DFT results

r2SCAN meta-GGA predicts that cubic Ru2ZrGe (Fm-3m, no. 225) has a net magnetic moment of 0.00 μB/atom.